First-principles data

| Formula | Symmetry | Case | Theory | Remark | Formation energy relative to that of O's most stable site (extreme Ni-rich limit, where a native defect costs no energy) [eV] |
|---|---|---|---|---|---|
| Ni2Si | Pnma | interstitial O | r2SCAN | not checked against measurements | 0.33 |